According to DD-PBE0 on HSE06 geometries, a Nb–Sr defect pair (Nb_Hf–Sr_Hf) in monoclinic hafnium(IV) oxide (charge 0, spin 1/2, about C1 symmetry, nucleus: Hf with 7 O at 2.02 to 2.46 Å, 2.03 Å from the atom with the most spin) (remark: this charge is never the stable one) has a N↑ − N↓ in the atom's Voronoi cell of -0.015 electrons.

According to HSE06, a Se–vacancy defect pair (Se_As–Va_Ga) in zinc-blende gallium monoarsenide (charge -1, spin 1/2, about Cs symmetry, nucleus: Ga with 4 As at 2.46 to 2.50 Å, 2.47 Å from the atom with the most spin, mean of 2 alike) (remark: probably depends on the cell's size) has a N↑ − N↓ in the atom's Voronoi cell of 0.034 electrons, a s-orbital spin population in the atom's PAW sphere of 0.002 electrons, a p-orbital spin population in the atom's PAW sphere of 0.021 electrons and an integrated d spin density inside the atomic PAW sphere of 0.006 electrons.

At the r2SCAN on HSE06 geometries level, a B–Mg defect pair (B_Si–Mg_Si) in 4H-carborundum (P63mc, hexagonal) (4H polytype, charge 0, spin 3/2, on the quasi-cubic site of Si and the quasi-cubic site of Si, about C1 symmetry, nucleus: Si with 4 C at 1.85 to 1.88 Å, 5.08 Å from the atom with the most spin) (remark: the ground state is unsure) shows a N↑ − N↓ in the atom's Voronoi cell of 0.001 electrons.

According to PBEsol on HSE06 geometries, a Ga–W defect pair (Ga_Hf–W_Hf) in hafnium zirconate (Pc, monoclinic) (polar orthorhombic phase, Hf and Zr in alternate (001) planes, charge 0, spin 1/2, about C1 symmetry, nucleus: Hf with 7 O at 2.02 to 2.27 Å, 3.77 Å from the atom with the most spin) has a N↑ − N↓ in the atom's Voronoi cell of 0.005 electrons.

According to HSE06, a Fe–Ge defect pair (Fe_Ga–Ge_Ga) in wurtzite gallium mononitride (P63mc, hexagonal) (charge 0, spin 2, about C1 symmetry, nucleus: Ga with 4 N at 1.90 to 2.00 Å, 3.17 Å from the atom with the most spin) has a N↑ − N↓ in the atom's Voronoi cell of 0.007 electrons, a s-orbital spin population in the atom's PAW sphere of 0.002 electrons, a p-orbital spin population in the atom's PAW sphere of 0.002 electrons and an integrated d spin density inside the atomic PAW sphere of 0.003 electrons.

According to PBEsol on HSE06 geometries, an As–Se defect pair (As_Si–Se_Si) in diamond cubic elemental silicon (Fd-3m, cubic) (charge 0, spin 1/2, about C3v symmetry, nucleus: Si with 4 Si at 2.36 Å, 5.81 Å from the atom with the most spin, mean of 6 alike) (remark: probably depends on the cell's size) has a N↑ − N↓ in the atom's Voronoi cell of 0.007 electrons.

According to PBEsol on HSE06 geometries, Al on Si's site next to Si on Hf's site in HfSiO4 (I41/amd) (charge 0, spin 1/2, about C1 symmetry, nucleus: Si with 6 O at 1.78 to 1.93 Å and 1 Si at 2.62 Å, part of the defect, 1.78 Å from the atom with the most spin) (remark: a lower, rearranged state exists) has a N↑ − N↓ in the atom's Voronoi cell of -0.005 electrons.

At the r2SCAN on HSE06 geometries level, Re on the Si site (Re_Si) in α-quartz silicon(IV) oxide (charge +1, spin 1, about C2 symmetry, nucleus: Si with 4 O at 1.59 to 1.66 Å, 3.24 Å from the atom with the most spin, mean of 2 alike) shows a N↑ − N↓ in the atom's Voronoi cell of 0.008 electrons.

According to DD-PBE0 on HSE06 geometries, Pd on the Ga site (Pd_Ga) in beta-gallium sesquioxide (charge -1, spin 1, on the Ga site with 6 O at a mean 2.00 Å, about Cs symmetry, nucleus: Pd with 6 O at 2.12 to 2.24 Å, part of the defect and with the most spin) has a N↑ − N↓ in the atom's Voronoi cell of 1.443 electrons.

At the r2SCAN on HSE06 geometries level, a La–Ta defect pair (La_Zr–Ta_Zr) in baddeleyite (zirconium(IV) oxide) (charge +1, spin 1/2, about C1 symmetry, nucleus: La with 7 O at 2.24 to 2.46 Å, part of the defect, 4.42 Å from the atom with the most spin) (remark: a lower, rearranged state exists) shows a N↑ − N↓ in the atom's Voronoi cell of 0.019 electrons.

At the HSE06 level, interstitial H next to interstitial H in ZrSiO4 (I41/amd) (charge -1, spin 1/2, about C1 symmetry, nucleus: Zr with 8 O at 2.19 to 2.33 Å and 1 H at 2.31 Å, with the most spin) (remark: this charge is never the stable one) shows a N↑ − N↓ in the atom's Voronoi cell of 0.584 electrons, a s-orbital spin population in the atom's PAW sphere of 0.055 electrons, a p-orbital spin population in the atom's PAW sphere of -0.002 electrons, an integrated d spin density inside the atomic PAW sphere of 0.483 electrons and a N_f↑ − N_f↓ in the atom's PAW sphere of 0.001 electrons.

According to r2SCAN on HSE06 geometries, a B–O defect pair (B_Si–O_N) in sinoite (disilicon dinitride oxide) (charge -1, spin 1/2, about C1 symmetry, nucleus: Si with 1 O at 1.65 Å and 3 N at 1.69 to 1.75 Å, 3.07 Å from the atom with the most spin) (remark: this charge is never the stable one) has a N↑ − N↓ in the atom's Voronoi cell of 0.040 electrons.

According to PBEsol on HSE06 geometries, Fe on Ti's site in rutile TiO2 (P42/mnm) (charge -1, spin 5/2, about D2h symmetry, nucleus: Ti with 6 O at 1.90 to 2.05 Å, 3.51 Å from the atom with the most spin, mean of 4 alike) has a N↑ − N↓ in the atom's Voronoi cell of 0.024 electrons.

At the r2SCAN on HSE06 geometries level, a C–Y defect pair (C_O–Y_Al) in sapphire (aluminum(III) oxide) (charge -1, spin 1/2, about C1 symmetry, nucleus: C with 3 Al at 1.89 to 1.96 Å and 1 Y at 2.20 Å, part of the defect and with the most spin) shows a N↑ − N↓ in the atom's Voronoi cell of 0.758 electrons.

At the DD-PBE0 on HSE06 geometries level, a C–Mg defect pair (C_Si–Mg_Si) in beta-trisilicon tetranitride (P63/m, hexagonal) (charge -1, spin 1/2, about C1 symmetry, nucleus: Si with 4 N at 1.70 to 1.75 Å, 1.7 Å from the atom with the most spin) shows a N↑ − N↓ in the atom's Voronoi cell of 0.009 electrons.

According to PBEsol on HSE06 geometries, a C–S defect pair (C_Ge–S_Ge) in diamond-cubic germanium (Fd-3m, cubic) (at the measured lattice, charge +1, spin 1/2, about C3v symmetry, nucleus: Ge with 4 Ge at 2.44 to 2.45 Å, 6.37 Å from the atom with the most spin, mean of 3 alike) has a N↑ − N↓ in the atom's Voronoi cell of 0.009 electrons.

At the DD-PBE0 on HSE06 geometries level, Cr on the Ga site (Cr_Ga) in 3C-gallium monophosphide (charge -2, spin 5/2, about Td symmetry, nucleus: P with 4 Ga at 2.35 to 2.36 Å, 9.74 Å from the atom with the most spin, mean of 12 alike) shows a N↑ − N↓ in the atom's Voronoi cell of 0.003 electrons.

At the r2SCAN on HSE06 geometries level, Ge on C's site next to a vacancy of C in C (Fd-3m) (charge 0, spin 1, about D3d symmetry, nucleus: C with 4 C at 1.53 to 1.56 Å, 1.53 Å from the atom with the most spin, mean of 6 alike) shows a N↑ − N↓ in the atom's Voronoi cell of -0.002 electrons.

At the r2SCAN on HSE06 geometries level, Mn on the Si site (Mn_Si) in zinc-blende GeSi (an ordered alloy, charge -1, spin 2, about Cs symmetry, nucleus: Si with 4 Ge at 2.36 to 2.41 Å, 3.99 Å from the atom with the most spin, mean of 2 alike) (remark: may be spin-contaminated) shows a N↑ − N↓ in the atom's Voronoi cell of 0.018 electrons.

According to PBEsol on HSE06 geometries, a P–vacancy defect pair (P_In–Va_In) in zinc-blende indium monophosphide (F-43m, cubic) (charge 0, spin 1/2, about Cs symmetry, nucleus: In with 4 P at 2.51 to 2.73 Å, 6.27 Å from the atom with the most spin, mean of 2 alike) (remark: a lower, rearranged state exists) has a N↑ − N↓ in the atom's Voronoi cell of 0.010 electrons.

At the HSE06 level, vanadium on the Ti site in tetragonal strontium titanium trioxide (I4/mcm, tetragonal) (charge 0, spin 1/2, about C1 symmetry, nucleus: Ti with 6 O at 1.87 to 2.05 Å, 3.87 Å from the atom with the most spin, mean of 2 alike) (remark: some of the distortion may be the host's own) shows a N↑ − N↓ in the atom's Voronoi cell of 0.006 electrons and an integrated d spin density inside the atomic PAW sphere of 0.006 electrons.

According to PBEsol on HSE06 geometries, a Si–vacancy defect pair (Si_La–Va_O) in hexagonal lanthanum sesquioxide (P-3m1, trigonal) (charge +2, spin 1/2, on the O site with 6 La at a mean 2.73 Å, about Cs symmetry, nucleus: La with 6 O at 2.32 to 2.70 Å, 4.14 Å from the atom with the most spin, mean of 2 alike) has a N↑ − N↓ in the atom's Voronoi cell of 0.103 electrons.

According to PBEsol on HSE06 geometries, Ag on the Sn site (Ag_Sn) in cassiterite (tin(IV) oxide) (charge -1, spin 1, about D2h symmetry, nucleus: Sn with 6 O at 2.02 to 2.08 Å, 3.72 Å from the atom with the most spin, mean of 4 alike) has a N↑ − N↓ in the atom's Voronoi cell of 0.005 electrons.

According to HSE06, Co on Ga's site in InGaZnO4 (P2/m) (Ga and Zn ordered in rows, charge -1, spin 3/2, about Cs symmetry, nucleus: Co with 5 O at 2.00 to 2.26 Å, part of the defect and with the most spin) has a N↑ − N↓ in the atom's Voronoi cell of 2.742 electrons, a s-orbital spin population in the atom's PAW sphere of 0.008 electrons, a p-orbital spin population in the atom's PAW sphere of 0.030 electrons and an integrated d spin density inside the atomic PAW sphere of 2.673 electrons.

At the DD-PBE0 on HSE06 geometries level, an Y–Zn defect pair (Y_Al–Zn_Al) in wurtzite aluminium nitride (P63mc, hexagonal) (charge 0, spin 1/2, about Cs symmetry, nucleus: Al with 4 N at 1.85 to 1.91 Å, 3.38 Å from the atom with the most spin, mean of 2 alike) shows a N↑ − N↓ in the atom's Voronoi cell of -0.002 electrons.

According to r2SCAN on HSE06 geometries, a Cu–Li defect pair (Cu_Zn–Li_Zn) in wurtzite zinc monoxide (charge -1, spin 1/2, about Cs symmetry, nucleus: Cu with 4 O at 1.86 to 2.02 Å, part of the defect and with the most spin) has a N↑ − N↓ in the atom's Voronoi cell of 0.694 electrons.